First-principles data

monoclinic HfTiSe₃S in C2 by HSE (remark: doubtful: it includes the strain energy of another functional's geometry) => energy relative to the composition-weighted average of HfTiS₄ and HfTiSe₄ in their C2/c forms 3.318 meV atom⁻¹
Hf2Ti2Se5S3 in P1 by HSE (remark: doubtful: it includes the strain energy of another functional's geometry) => energy relative to the composition-weighted average of HfTiS₄ and HfTiSe₄ in their C2/c forms 2.604 meV atom⁻¹